{"compound": "two-H O-vacancy complex in a-InGaZnO₄ cooled at 270×10¹² K s⁻¹", "method": "HSE06", "remark": "a learned potential made the glass; not checked against measurements", "standard deviation over sites of the lowest single-hop barrier (charge 0, H moves among the metals) [eV]": 0.66, "standard deviation over sites of the lowest single-hop barrier (charge 0, from two H on metals to one H on metal and a hydroxyl) [eV]": 0.36}
{"compound": "(Mg, Ti)-codoped w-AlN with Mg on 8.33% and Ti on 8.33% of cation sites", "system": "(0001) film at +1% biaxial strain, one quasi-random Al40Mg4Ti4N48 cell", "method": "r2SCAN+rVV10", "density [g/cm³]": 3.266, "effective polar phonon frequency (perpendicular to c) [cm-1]": 636, "effective polar phonon frequency (along c) [cm-1]": 552}